Relaxed structures from a DFT study of these cases:
- an O vacancy with added F near the interface of amorphous SiO2 on amorphous InGaZnO4
- an O vacancy near the interface of amorphous SiO2 on amorphous InGaZnO4

They can include metastable forms and reference structures, such as a clean host or a free molecule. Learned potentials proposed many of the starting structures, and made any amorphous part.

A periodic cell (FGa20In20O149Si35Zn20, charge -1), relaxed in r2SCAN:
245
Lattice="11 0 0 0 11 0 0 0 26.3236" pbc="T T T"
O 7.442 9.821 0.015
O 6.852 4.466 0.084
Si 9.106 9.95 0.134
O 6.629 1.815 0.393
O 0.927 7.585 0.391
O 9.521 0.413 0.548
O 4.557 3.706 0.483
Ga 6.183 0.05 0.631
Zn 8.737 2.08 0.638
In 5.32 5.945 0.605
O 2.079 2.511 0.71
Zn 0.312 5.683 0.655
F 3.423 7.459 0.679
O 1.974 10.477 0.761
O 9.431 5.842 1.158
O 9.667 8.917 1.281
O 6.526 7.525 1.554
Zn 3.062 3.849 1.902
Ga 0.478 8.625 2.013
In 1.876 0.971 2.193
O 9.046 3.154 2.215
O 1.052 4.757 2.232
In 8.509 7.317 2.205
O 6.171 10.738 2.449
O 4.376 5.407 2.525
Zn 5.697 8.851 2.677
Ga 10.684 3.607 2.877
O 2.14 8.095 2.903
O 6.002 2.82 3.194
O 10.54 7.369 3.205
O 0.621 10.199 3.177
O 3.439 10.828 3.195
O 0.468 2.021 3.329
O 3.173 2.518 3.392
Zn 7.848 2.476 3.526
Zn 3.569 6.922 3.534
Ga 5.607 4.558 3.673
In 4.962 1.097 3.867
O 7.111 5.649 3.936
Zn 0.752 5.976 3.928
O 7.998 8.56 3.91
Ga 2.288 9.627 3.927
Zn 7.458 10.387 4.004
O 5.029 8.046 4.279
O 8.602 0.865 4.364
O 10.376 4.508 4.534
In 10.721 0.621 4.697
O 2.413 6.141 4.915
In 9.858 8.264 4.96
Ga 2.616 2.266 5.141
Zn 6.756 7.321 5.061
O 6.001 10.819 5.223
O 1.772 0.677 5.422
O 4.837 4.651 5.38
In 8.455 4.937 5.428
O 7.343 3.162 5.596
O 2.67 9.059 5.636
O 4.342 1.959 5.861
Zn 4.897 9.281 5.89
O 10.65 9.88 5.877
O 8.604 6.933 6.026
O 0.21 7.039 6.119
Ga 3.228 5.039 6.231
O 1.946 3.606 6.284
Zn 10.952 3.682 6.338
O 10.194 1.893 6.363
In 8.051 1.327 6.453
Ga 1.936 7.56 6.454
Ga 5.662 3.502 6.653
O 6.191 7.944 6.946
In 1.986 10.528 7.179
O 9.518 4.76 7.34
O 3.074 6.439 7.406
O 8.188 10.484 7.402
Ga 4.553 0.958 7.535
Ga 10.025 6.649 7.536
O 6.182 1.817 7.614
O 6.638 4.906 7.633
O 4.257 10.145 7.556
Zn 10.058 9.877 7.739
O 4.079 3.949 7.865
Ga 7.526 8.829 7.862
O 1.626 8.656 8.146
O 2.82 1.285 8.162
Zn 5.678 6.58 8.342
O 9.233 8.159 8.344
Zn 10.446 1.712 8.384
Ga 2.471 3.059 8.386
O 0.379 0.037 8.506
O 8.544 2.224 8.484
Ga 8 4.035 8.596
O 0.639 3.284 8.748
O 0.389 6.199 8.799
Ga 6.814 1.467 9.427
In 2.328 6.99 9.36
O 4.397 7.634 9.48
Ga 10.819 4.692 9.643
O 6.858 9.116 9.57
O 5.063 0.712 9.71
In 4.771 9.627 9.677
Zn 4.882 4.124 9.793
O 6.661 3.308 9.92
O 8.981 4.89 9.942
Zn 0.995 9.665 9.96
O 3.183 3.058 10.21
O 6.319 6.105 10.412
O 3.512 5.578 10.556
O 2.884 10.128 10.737
In 8.403 9.614 10.849
O 10.355 10.309 10.846
O 7.721 0.704 10.851
In 3.205 1.142 10.925
O 1.435 8.015 11.072
Ga 7.963 5.855 11.207
O 0.581 4.978 11.311
Ga 4.811 6.745 11.291
O 9.829 2.518 11.398
Zn 2.413 4.276 11.501
O 9.009 7.304 11.643
Ga 10.629 0.889 11.79
In 7.799 2.689 11.78
O 1.327 1.593 11.937
O 4.797 8.496 12.036
O 5.775 2.521 12.344
In 0.186 6.915 12.319
Zn 10.636 3.836 12.594
O 7.659 4.66 12.582
In 2.74 8.949 12.702
O 7.618 9.474 12.779
O 3.659 1.123 13.024
O 4.614 5.724 13.057
O 9.978 0.068 13.384
O 2.5 4.176 13.44
O 2.232 6.877 13.373
Si 5.161 1.542 13.517
Zn 8.56 7.909 13.524
Ga 5.807 9.204 13.494
O 5.985 0.139 13.629
Zn 7.961 0.23 13.607
O 10.294 5.504 13.626
O 10.452 8.399 13.674
O 1.415 10.169 13.761
In 6.001 4.227 13.878
Si 3.161 5.634 13.872
In 1.955 2.026 13.961
O 8.272 2.111 13.984
O 10.914 2.69 14.126
Si 10.873 9.896 14.128
O 6.704 7.776 14.391
O 4.141 9.232 14.495
O 5.144 2.534 14.769
Si 9.519 2.55 14.953
Si 9.815 5.459 15.168
O 8.708 6.65 15.391
O 9.148 4.031 15.518
O 6.4 5.315 15.518
O 3.465 5.671 15.465
Si 7.058 6.741 15.606
O 10.377 10.03 15.684
O 2.136 2.018 15.95
O 0.091 5.705 16.116
Si 4.125 9.72 16.055
O 9.774 1.554 16.198
O 5.423 10.663 16.253
O 2.8 10.525 16.477
O 7.931 10.801 16.514
Si 9.54 0.019 16.649
O 4.429 3.767 17.04
Si 3.645 5.156 16.994
O 6.726 7.414 17.036
Si 2.523 1.006 17.113
O 4.307 8.497 17.084
Si 6.538 0.236 17.251
O 6.351 1.837 17.434
O 2.152 5.009 17.627
Si 0.631 5.555 17.618
Si 4.985 2.573 17.946
O 4.519 6.14 17.948
Si 5.334 7.526 17.864
O 3.829 1.442 17.988
O 1.347 0.89 18.214
O 9.994 10.758 18.172
O 0.594 7.05 18.255
O 10.664 4.577 18.477
O 6.45 10.567 18.721
Si 10.992 0.704 19.036
O 10.183 2.087 19.218
O 5.795 8.094 19.318
O 5.305 3.17 19.426
O 2.623 8.105 19.627
Si 10.414 3.586 19.73
Si 1.145 7.441 19.711
Si 5.9 9.621 19.901
O 4.373 9.955 20.351
O 0.32 0.088 20.487
O 3.136 4.206 20.525
O 0.167 8.484 20.462
O 9.134 4.046 20.616
O 1.24 6.094 20.582
O 0.696 3.559 20.71
Si 4.708 3.924 20.71
Si 3.357 8.825 20.89
O 5.37 5.389 20.96
Si 1.743 4.684 21.155
O 6.799 9.803 21.218
Si 0.626 9.767 21.355
O 2.198 9.583 21.726
O 4.087 7.666 21.77
O 4.915 3.021 22.029
Si 8.825 3.971 22.202
Si 5.036 6.417 22.169
O 7.495 3.118 22.48
O 6.464 6.96 22.659
O 6.113 0.873 22.787
O 1.817 4.892 22.753
O 8.63 5.47 22.789
O 8.9 8.104 22.805
O 10.853 9.838 22.751
Si 6.792 10.404 22.751
Si 6.098 2.461 22.976
O 10.105 3.385 22.997
O 8.368 10.654 23.109
Si 7.967 6.869 23.231
O 4.291 5.577 23.367
Si 9.447 9.506 23.446
O 6.082 9.435 23.784
Si 2.853 5.094 23.969
O 5.788 2.899 24.501
Si 10.495 3.369 24.576
O 2.873 3.675 24.747
O 0.668 2.29 24.802
O 7.868 6.861 24.853
O 2.397 6.326 24.954
O 9.688 9.406 25.033
O 2.914 0.916 25.073
O 2.689 9.048 25.111
O 10.837 4.854 25.2
O 9.076 3.067 25.335
Si 2.175 2.344 25.419
In 6.084 8.217 25.425
In 8.675 5.152 25.743
Si 2.291 7.668 25.852
Si 3.056 10.485 25.895
Si 5.898 3.162 26.102
O 4.634 10.306 26.31

A periodic cell (FGa20In20O149Si35Zn20, net moment 1 μB), relaxed in r2SCAN:
245
Lattice="11 0 0 0 11 0 0 0 26.3236" pbc="T T T"
Si 9.312 10.109 0.12
O 4.725 10.206 0.136
O 7.626 10.015 0.163
O 6.714 1.87 0.388
O 1.256 7.544 0.431
O 9.79 0.568 0.464
Zn 8.83 2.147 0.627
O 4.684 3.771 0.552
Ga 6.245 0.146 0.729
O 2.19 2.506 0.729
Zn 0.44 5.729 0.664
O 2.043 10.415 0.807
In 5.546 5.771 0.958
O 9.53 5.952 1.068
O 6.69 7.5 1.193
O 9.94 9.059 1.206
Ga 0.853 8.742 1.896
Zn 3.039 3.882 1.959
In 8.677 7.537 1.978
In 1.881 1.006 2.191
O 9.045 3.213 2.211
O 1.08 4.723 2.239
O 6.065 10.805 2.501
O 4.335 5.423 2.646
Zn 4.623 9.38 2.662
O 2.661 8.433 2.787
Ga 10.685 3.613 2.892
O 10.896 7.481 3.104
O 6.005 2.855 3.164
O 0.711 10.249 3.15
O 0.461 2.022 3.346
O 3.501 10.916 3.291
O 3.157 2.536 3.431
Zn 7.856 2.482 3.508
Zn 3.651 6.997 3.713
O 8.155 8.556 3.726
Ga 5.563 4.521 3.79
O 7.026 5.644 3.912
Zn 0.776 5.926 3.937
Zn 7.395 10.296 3.883
In 5.022 1.208 3.991
Ga 2.245 9.821 4.122
O 5.12 8.225 4.222
O 8.562 0.82 4.263
O 10.352 4.533 4.52
In 10.652 0.611 4.676
In 9.951 8.204 4.837
O 2.423 6.146 4.921
Zn 6.818 7.415 4.883
Ga 2.562 2.227 5.162
O 6.135 10.892 5.278
O 1.772 0.571 5.382
O 4.775 4.606 5.448
In 8.394 4.949 5.4
O 7.293 3.154 5.574
O 2.665 9.011 5.686
O 10.632 9.845 5.805
O 4.271 1.917 5.908
O 8.597 6.961 5.891
Zn 5.009 9.315 5.947
O 0.203 6.994 6.102
O 10.123 1.866 6.322
O 1.873 3.576 6.261
Zn 10.878 3.661 6.344
Ga 3.159 4.995 6.275
In 7.935 1.247 6.374
Ga 1.904 7.538 6.51
Ga 5.63 3.505 6.728
O 6.207 7.941 6.92
In 1.99 10.496 7.234
O 9.456 4.77 7.301
O 3.031 6.401 7.436
O 8.182 10.483 7.439
Ga 10.008 6.624 7.511
Ga 4.512 0.964 7.643
O 6.141 1.828 7.612
O 6.602 4.909 7.646
O 4.243 10.144 7.563
Zn 10.047 9.83 7.672
O 4.011 3.916 7.896
Ga 7.519 8.819 7.869
O 2.753 1.271 8.183
O 1.582 8.625 8.165
Zn 5.657 6.598 8.343
O 9.219 8.122 8.298
Zn 10.373 1.666 8.353
Ga 2.409 3.04 8.447
O 0.333 0.004 8.477
O 8.496 2.217 8.451
Ga 7.968 4.027 8.599
O 0.571 3.257 8.739
O 0.37 6.16 8.777
Ga 6.819 1.468 9.411
In 2.293 6.966 9.394
O 4.364 7.624 9.48
O 6.846 9.091 9.58
O 5.036 0.711 9.681
Ga 10.784 4.676 9.658
In 4.763 9.609 9.722
Zn 4.85 4.114 9.835
O 6.632 3.3 9.921
O 8.95 4.896 9.928
Zn 0.944 9.655 9.982
O 3.143 3.039 10.242
O 6.285 6.093 10.418
O 3.484 5.563 10.575
O 2.855 10.117 10.733
O 7.681 0.694 10.845
O 10.32 10.323 10.849
In 8.369 9.622 10.881
In 3.163 1.126 10.963
O 1.397 8.006 11.08
Ga 7.932 5.844 11.212
O 0.545 4.972 11.32
Ga 4.786 6.732 11.309
O 9.784 2.517 11.408
Zn 2.374 4.27 11.527
O 8.975 7.295 11.651
Ga 10.589 0.894 11.813
In 7.753 2.661 11.803
O 1.288 1.595 11.951
O 4.773 8.5 12.031
O 5.726 2.505 12.341
In 0.152 6.909 12.339
Zn 10.58 3.838 12.608
O 7.627 4.643 12.581
In 2.712 8.936 12.72
O 7.591 9.475 12.81
O 3.62 1.107 13.046
O 4.586 5.72 13.066
O 9.941 0.061 13.4
O 2.204 6.87 13.379
Si 5.125 1.533 13.528
O 2.47 4.172 13.456
Zn 8.527 7.896 13.536
Ga 5.774 9.195 13.512
O 5.949 0.131 13.648
O 10.26 5.502 13.642
Zn 7.927 0.21 13.694
O 10.42 8.395 13.683
O 1.384 10.166 13.751
In 5.973 4.22 13.889
Si 3.134 5.628 13.886
In 1.915 2.029 13.976
O 8.232 2.104 14.002
O 10.873 2.686 14.134
Si 10.848 9.891 14.134
O 6.662 7.749 14.38
O 4.102 9.214 14.504
O 5.116 2.53 14.774
Si 9.481 2.549 14.968
Si 9.78 5.458 15.186
O 8.673 6.651 15.401
O 9.11 4.03 15.53
O 6.375 5.3 15.53
O 3.441 5.662 15.475
Si 7.02 6.732 15.609
O 10.38 10.03 15.697
O 2.128 2.03 15.955
O 0.055 5.697 16.135
Si 4.079 9.697 16.07
O 9.739 1.552 16.211
O 5.403 10.602 16.271
O 2.767 10.528 16.485
O 7.916 10.77 16.482
Si 9.523 0.011 16.652
O 4.415 3.748 17.038
Si 3.619 5.129 17.001
O 6.673 7.419 17.027
Si 2.496 1.013 17.12
O 4.237 8.468 17.096
Si 6.529 0.196 17.244
O 6.335 1.797 17.396
O 2.124 4.965 17.625
Si 0.606 5.518 17.631
Si 4.981 2.544 17.925
Si 5.285 7.509 17.865
O 3.81 1.429 17.994
O 4.487 6.115 17.959
O 1.296 0.935 18.2
O 9.957 10.761 18.18
O 0.582 6.999 18.296
O 10.635 4.538 18.485
O 6.474 10.547 18.729
Si 10.958 0.708 19.042
O 10.117 2.067 19.289
O 5.765 8.08 19.314
O 5.356 3.13 19.396
O 2.624 8.074 19.628
Si 1.159 7.386 19.74
Si 10.401 3.573 19.76
Si 5.887 9.604 19.894
O 4.359 9.954 20.328
O 0.333 0.047 20.461
O 3.17 4.125 20.476
O 0.181 8.427 20.497
O 1.297 6.046 20.621
O 0.721 3.509 20.684
Si 4.75 3.895 20.666
O 9.175 4.112 20.695
O 5.375 5.379 20.889
Si 3.366 8.807 20.876
Si 1.792 4.606 21.135
O 6.751 9.758 21.244
Si 0.648 9.74 21.337
O 2.215 9.562 21.727
O 4.107 7.657 21.761
O 4.995 3.013 21.998
Si 5.063 6.398 22.111
Si 8.878 3.96 22.276
O 7.574 3.054 22.527
O 6.511 6.952 22.54
O 1.905 4.735 22.738
O 10.879 9.844 22.736
O 6.115 0.842 22.827
O 8.946 8.065 22.833
Si 6.801 10.379 22.759
Si 6.141 2.438 22.97
O 10.198 3.392 23.015
O 8.624 5.415 23.002
O 8.386 10.632 23.056
Si 7.942 6.878 23.238
O 4.368 5.526 23.309
Si 9.475 9.502 23.409
Si 2.943 5.036 23.933
O 6.156 9.41 23.855
O 5.801 2.881 24.495
Si 10.605 3.382 24.589
O 0.776 2.295 24.823
O 3.01 3.636 24.768
O 2.442 6.271 24.87
O 7.757 6.925 24.861
O 9.702 9.462 25.004
O 2.829 9.042 25.087
O 3.036 0.876 25.17
O 10.942 4.871 25.21
Si 1.813 7.749 25.204
O 9.167 3.115 25.33
Si 2.286 2.327 25.435
In 6.37 8.435 25.607
In 8.777 5.223 25.652
F 4.793 7.022 25.783
Si 3.141 10.411 25.933
Si 5.969 3.199 26.068
O 6.945 4.505 26.303

A periodic cell (FGa20In20O149Si35Zn20, charge +1), relaxed in r2SCAN:
245
Lattice="11 0 0 0 11 0 0 0 26.3236" pbc="T T T"
Si 9.415 10.144 0.081
F 4.017 7.319 0.23
O 7.727 10.042 0.228
O 9.912 0.603 0.382
O 6.797 1.882 0.401
O 1.383 7.517 0.491
Zn 8.896 2.156 0.573
O 4.802 3.789 0.63
Zn 0.426 5.719 0.591
O 2.238 2.527 0.706
Ga 6.301 0.173 0.76
O 2.308 10.494 0.828
O 9.52 6.027 0.895
O 6.644 7.497 1.042
O 10.066 9.084 1.144
In 5.847 5.612 1.366
In 8.716 7.611 1.809
Zn 2.949 3.904 1.955
Ga 0.832 8.678 1.982
In 1.9 1.019 2.19
O 8.991 3.217 2.172
O 0.984 4.717 2.205
O 5.957 10.727 2.48
O 4.15 5.35 2.681
Zn 4.487 9.36 2.702
Ga 10.628 3.579 2.872
O 2.59 8.425 2.852
O 10.815 7.443 3.099
O 0.692 10.262 3.102
O 5.889 2.719 3.171
O 0.403 1.986 3.3
Zn 7.77 2.484 3.427
O 6.775 5.482 3.436
O 3.439 10.896 3.397
O 3.08 2.547 3.467
O 8.094 8.579 3.51
Zn 3.519 6.933 3.735
Ga 5.318 4.335 3.81
Zn 7.353 10.292 3.842
Zn 0.683 5.877 3.927
In 4.979 1.109 4.083
O 8.474 0.84 4.218
O 5.019 8.156 4.217
Ga 2.138 9.847 4.203
Zn 6.707 7.306 4.432
O 10.277 4.486 4.504
In 10.566 0.594 4.631
In 9.768 8.111 4.818
O 2.292 6.103 4.963
Ga 2.486 2.175 5.188
O 6.134 10.801 5.304
O 1.663 0.525 5.419
In 8.315 4.88 5.359
O 7.192 3.162 5.53
O 4.711 4.607 5.496
O 8.242 6.874 5.521
O 2.545 8.959 5.72
O 10.432 9.802 5.688
O 4.191 1.862 5.934
Zn 5.037 9.21 6.015
O 0.03 6.96 6.126
O 10.037 1.844 6.292
O 1.796 3.527 6.288
Ga 3.072 4.959 6.323
In 7.876 1.228 6.361
Zn 10.805 3.634 6.358
Ga 1.765 7.487 6.518
Ga 5.568 3.513 6.789
O 6.141 7.951 7.075
O 9.382 4.794 7.26
In 1.985 10.441 7.29
O 2.903 6.373 7.455
O 8.144 10.512 7.517
O 6.098 1.823 7.597
Zn 10.009 9.781 7.596
O 4.193 10.116 7.571
Ga 4.472 0.935 7.687
O 6.555 4.893 7.672
Ga 10.052 6.536 7.665
O 3.939 3.892 7.909
Ga 7.461 8.85 7.934
O 9.154 8.056 8.15
O 2.707 1.236 8.224
O 1.46 8.568 8.182
Zn 10.304 1.608 8.337
O 8.453 2.231 8.443
Zn 5.684 6.601 8.431
O 0.268 10.953 8.434
Ga 2.344 3.001 8.474
Ga 7.923 4.033 8.624
O 0.5 3.196 8.757
O 0.369 6.056 8.868
Ga 6.799 1.473 9.411
In 2.274 6.951 9.429
O 4.318 7.619 9.522
O 5.021 0.699 9.674
O 6.853 9.102 9.671
Ga 10.755 4.569 9.766
In 4.756 9.593 9.777
O 6.59 3.301 9.93
Zn 4.801 4.089 9.873
O 8.927 4.923 9.918
Zn 0.886 9.643 10.003
O 3.093 3.024 10.255
O 6.282 6.125 10.438
O 3.484 5.537 10.602
O 2.819 10.114 10.732
O 7.658 0.734 10.859
O 10.301 10.379 10.865
In 3.114 1.116 10.988
In 8.347 9.696 10.971
O 1.368 8.004 11.096
Ga 7.924 5.862 11.238
Ga 4.771 6.73 11.341
O 9.764 2.566 11.423
O 0.537 4.955 11.384
Zn 2.368 4.256 11.569
O 8.971 7.307 11.68
In 7.725 2.66 11.84
Ga 10.569 0.938 11.852
O 1.265 1.635 11.984
O 4.766 8.521 12.036
O 5.693 2.532 12.357
In 0.138 6.918 12.373
O 7.611 4.649 12.593
Zn 10.546 3.858 12.675
In 2.698 8.943 12.736
O 7.599 9.507 12.896
O 3.595 1.113 13.058
O 4.579 5.738 13.087
O 9.919 0.085 13.426
O 2.197 6.88 13.396
Si 5.098 1.547 13.538
O 2.471 4.182 13.494
Ga 5.764 9.207 13.531
Zn 8.523 7.901 13.57
O 5.929 0.152 13.65
O 10.233 5.529 13.677
O 10.416 8.421 13.704
O 1.375 10.197 13.739
Zn 7.904 0.221 13.86
In 5.958 4.228 13.915
Si 3.129 5.643 13.912
In 1.907 2.046 14.012
O 8.217 2.135 14.049
Si 10.845 9.919 14.144
O 10.858 2.7 14.172
O 6.629 7.729 14.373
O 4.086 9.216 14.507
O 5.084 2.539 14.789
Si 9.469 2.584 15.013
Si 9.769 5.495 15.225
O 8.658 6.685 15.426
O 3.45 5.677 15.496
O 9.111 4.065 15.577
O 6.381 5.294 15.556
Si 7 6.74 15.619
O 10.415 10.069 15.717
O 2.109 2.054 15.991
Si 4.067 9.705 16.07
O 0.054 5.75 16.153
O 9.737 1.588 16.253
O 5.407 10.593 16.25
O 7.926 10.794 16.401
O 2.764 10.55 16.477
Si 9.532 0.037 16.657
Si 3.62 5.136 17.02
O 6.649 7.441 17.026
Si 2.492 1.023 17.139
O 4.426 3.76 17.07
O 4.218 8.486 17.107
Si 6.541 0.201 17.2
O 6.34 1.797 17.361
O 2.121 4.962 17.63
Si 0.618 5.552 17.642
Si 4.996 2.538 17.926
Si 5.268 7.526 17.872
O 3.818 1.429 18.001
O 4.473 6.133 17.979
O 1.296 0.916 18.224
O 9.921 10.79 18.196
O 0.634 7.032 18.308
O 10.629 4.588 18.495
O 6.531 10.542 18.678
Si 10.945 0.723 19.054
O 10.132 2.101 19.297
O 5.766 8.1 19.315
O 5.409 3.091 19.405
O 2.681 8.154 19.609
Si 1.244 7.414 19.738
Si 10.397 3.613 19.758
Si 5.935 9.63 19.861
O 4.427 10.018 20.328
O 3.168 3.974 20.434
O 0.297 0.052 20.475
O 0.256 8.418 20.534
O 1.463 6.065 20.59
O 0.699 3.573 20.705
Si 4.755 3.855 20.65
O 9.159 4.146 20.689
O 5.275 5.383 20.841
Si 3.417 8.88 20.863
Si 1.853 4.597 21.104
O 6.829 9.8 21.192
Si 0.693 9.76 21.341
O 2.27 9.648 21.707
O 4.14 7.717 21.756
O 5.039 3.043 22.023
Si 5.088 6.44 22.046
Si 8.905 3.971 22.269
O 6.587 6.951 22.343
O 7.616 3.058 22.555
O 2.035 4.745 22.705
Si 6.857 10.396 22.709
O 6.154 0.846 22.838
O 8.995 8.069 22.788
O 10.944 9.838 22.757
Si 6.178 2.445 22.986
O 10.246 3.421 22.98
O 8.647 5.423 23.037
O 8.436 10.645 23.034
Si 7.948 6.911 23.158
O 4.478 5.629 23.347
Si 9.518 9.503 23.375
O 6.218 9.361 23.762
Si 3.041 5.084 23.907
O 5.842 2.881 24.517
Si 10.683 3.412 24.544
O 0.874 2.348 24.765
O 3.099 3.724 24.804
O 2.486 6.359 24.777
O 7.678 6.959 24.771
O 9.697 9.431 24.976
O 3.126 0.945 25.1
O 0.008 4.912 25.137
O 2.883 9.076 25.102
O 9.254 3.135 25.296
Si 2.366 2.385 25.409
In 8.791 5.246 25.485
In 6.467 8.55 25.573
Si 2.607 7.619 25.758
Si 3.279 10.497 25.871
Si 6.039 3.22 26.082
O 4.896 10.255 26.25
O 7.035 4.512 26.294

A periodic cell (FGa20In20O149Si35Zn20, charge +1), relaxed in HSE06:
245
Lattice="11 0 0 0 11 0 0 0 26.3236" pbc="T T T"
Si 9.409 10.136 0.061
F 3.972 7.382 0.238
O 7.725 10.029 0.219
O 9.904 0.592 0.347
O 6.812 1.879 0.398
O 1.356 7.557 0.487
Zn 8.909 2.158 0.552
O 4.832 3.778 0.615
Zn 0.395 5.756 0.586
Ga 6.297 0.17 0.735
O 2.229 2.554 0.708
O 9.492 6.056 0.873
O 2.433 10.554 0.862
O 6.619 7.471 0.974
O 10.044 9.083 1.137
In 5.817 5.589 1.321
In 8.664 7.631 1.755
Zn 2.86 3.927 1.993
Ga 0.793 8.666 2.011
In 1.91 1.038 2.197
O 8.98 3.212 2.162
O 0.929 4.733 2.209
O 5.922 10.718 2.448
O 4.099 5.345 2.656
Zn 4.435 9.375 2.712
Ga 10.599 3.577 2.88
O 2.553 8.433 2.869
O 10.791 7.442 3.112
O 0.684 10.275 3.078
O 5.852 2.707 3.2
O 0.371 1.976 3.269
O 6.702 5.473 3.339
Zn 7.741 2.51 3.412
O 3.032 2.549 3.475
O 8.062 8.572 3.463
O 3.42 10.905 3.453
Zn 3.488 6.933 3.729
Ga 5.268 4.335 3.779
Zn 7.346 10.304 3.799
Zn 0.652 5.875 3.943
In 4.976 1.092 4.095
O 8.448 0.86 4.203
O 4.993 8.155 4.217
Ga 2.1 9.856 4.21
Zn 6.678 7.265 4.309
O 10.258 4.472 4.521
In 10.536 0.606 4.607
In 9.715 8.09 4.8
O 2.271 6.101 4.973
Ga 2.472 2.15 5.196
O 6.146 10.796 5.287
O 1.612 0.522 5.426
In 8.33 4.872 5.434
O 8.189 6.848 5.444
O 7.196 3.18 5.53
O 4.696 4.593 5.486
O 10.32 9.811 5.624
O 2.466 8.966 5.729
O 4.172 1.836 5.921
Zn 5.083 9.202 6.014
O 0 6.988 6.135
In 7.864 1.231 6.342
O 10.012 1.843 6.282
O 1.797 3.516 6.285
Ga 3.06 4.951 6.32
Zn 10.809 3.622 6.369
Ga 1.744 7.48 6.528
Ga 5.571 3.528 6.785
O 6.158 7.975 7.125
O 9.4 4.817 7.288
In 1.979 10.434 7.296
O 2.86 6.35 7.463
Zn 9.988 9.803 7.539
O 8.125 10.548 7.536
O 6.086 1.834 7.573
O 4.188 10.114 7.551
Ga 4.466 0.933 7.669
O 6.565 4.891 7.675
Ga 10.066 6.559 7.691
O 3.933 3.876 7.904
Ga 7.467 8.885 7.97
O 9.151 8.075 8.132
O 2.7 1.226 8.195
O 1.475 8.566 8.206
Zn 10.29 1.602 8.332
O 8.438 2.241 8.438
O 0.251 10.938 8.415
Ga 2.34 2.981 8.47
Zn 5.726 6.617 8.463
Ga 7.912 4.028 8.648
O 0.498 3.201 8.748
O 0.368 6.076 8.897
Ga 6.784 1.487 9.391
In 2.288 6.956 9.438
O 4.322 7.623 9.538
O 5.017 0.695 9.644
O 6.853 9.136 9.699
In 4.743 9.598 9.747
Ga 10.763 4.573 9.763
O 6.575 3.303 9.93
Zn 4.777 4.058 9.86
O 8.933 4.895 9.935
Zn 0.873 9.623 10.011
O 3.074 2.994 10.255
O 6.314 6.156 10.451
O 3.507 5.528 10.595
O 2.837 10.115 10.739
O 7.644 0.763 10.837
O 10.296 10.39 10.877
In 3.117 1.105 11.024
In 8.33 9.769 10.985
O 1.381 7.988 11.115
Ga 7.942 5.843 11.254
Ga 4.788 6.724 11.345
O 0.541 4.938 11.384
O 9.772 2.529 11.463
Zn 2.377 4.262 11.565
O 9.007 7.256 11.711
In 7.739 2.641 11.85
Ga 10.592 0.919 11.905
O 1.286 1.608 12.029
O 4.762 8.497 12.064
O 5.719 2.515 12.364
In 0.144 6.901 12.386
O 7.613 4.62 12.589
Zn 10.557 3.84 12.684
In 2.711 8.909 12.749
O 7.608 9.507 12.896
O 3.618 1.133 13.075
O 4.596 5.716 13.086
O 2.219 6.857 13.397
O 9.941 0.049 13.459
Si 5.127 1.543 13.547
O 2.497 4.171 13.491
Ga 5.776 9.195 13.538
Zn 8.538 7.899 13.563
O 5.946 0.143 13.663
O 10.267 5.505 13.696
O 10.431 8.392 13.73
O 1.393 10.14 13.754
Zn 7.918 0.199 13.933
In 5.978 4.224 13.917
Si 3.152 5.628 13.914
In 1.94 2.071 14.036
O 8.256 2.114 14.063
O 10.888 2.685 14.185
Si 10.868 9.883 14.172
O 6.666 7.739 14.396
O 4.111 9.214 14.52
O 5.127 2.54 14.789
Si 9.502 2.567 15.025
Si 9.795 5.477 15.239
O 8.682 6.661 15.432
O 6.402 5.296 15.542
O 3.469 5.658 15.496
O 9.145 4.045 15.593
Si 7.034 6.73 15.625
O 10.434 10.043 15.743
O 2.132 2.018 16.005
Si 4.1 9.697 16.081
O 0.072 5.747 16.169
O 9.776 1.57 16.26
O 5.432 10.596 16.26
O 7.949 10.808 16.399
O 2.798 10.529 16.505
Si 9.559 0.027 16.671
Si 3.639 5.131 17.022
O 6.69 7.414 17.04
O 4.433 3.751 17.079
O 4.268 8.473 17.104
Si 6.562 0.204 17.208
Si 2.515 0.999 17.158
O 6.351 1.795 17.386
O 2.142 4.973 17.633
Si 0.64 5.559 17.653
Si 5.004 2.534 17.941
Si 5.306 7.511 17.872
O 3.833 1.423 18.018
O 4.5 6.126 17.971
O 1.32 0.883 18.239
O 9.934 10.79 18.212
O 0.655 7.039 18.313
O 10.654 4.596 18.507
O 6.567 10.529 18.672
Si 10.966 0.716 19.066
O 10.175 2.105 19.294
O 5.796 8.091 19.312
O 5.408 3.097 19.415
O 2.702 8.17 19.605
Si 1.272 7.422 19.738
Si 10.414 3.617 19.761
Si 5.969 9.62 19.852
O 4.465 10.015 20.321
O 0.302 0.05 20.491
O 3.168 3.953 20.467
O 0.288 8.42 20.54
O 1.503 6.073 20.58
O 0.699 3.598 20.726
Si 4.755 3.849 20.665
O 9.16 4.129 20.675
O 5.26 5.38 20.852
Si 3.442 8.892 20.855
Si 1.862 4.609 21.118
O 6.872 9.797 21.169
Si 0.721 9.761 21.347
O 4.156 7.729 21.749
O 2.3 9.668 21.695
O 5.058 3.037 22.027
Si 5.091 6.447 22.046
Si 8.912 3.973 22.257
O 6.594 6.943 22.33
O 7.629 3.063 22.556
O 2.034 4.784 22.715
Si 6.902 10.396 22.679
O 6.193 0.84 22.805
O 9.01 8.07 22.759
O 10.98 9.816 22.767
Si 6.2 2.433 22.978
O 10.25 3.432 22.975
O 8.657 5.429 23.004
O 8.478 10.646 23.002
Si 7.964 6.913 23.129
O 4.472 5.661 23.355
Si 9.54 9.494 23.359
O 6.269 9.359 23.726
Si 3.031 5.133 23.917
O 5.854 2.842 24.509
Si 10.688 3.443 24.535
O 7.701 6.965 24.738
O 0.883 2.39 24.763
O 3.089 3.783 24.824
O 2.477 6.419 24.77
O 9.688 9.417 24.962
O 3.125 0.995 25.088
O 10.994 4.944 25.124
O 2.847 9.135 25.102
O 9.27 3.16 25.293
Si 2.37 2.429 25.415
In 8.787 5.258 25.468
In 6.486 8.554 25.53
Si 2.578 7.678 25.755
Si 3.31 10.548 25.849
Si 6.06 3.21 26.064
O 7.038 4.514 26.25
O 4.932 10.288 26.151
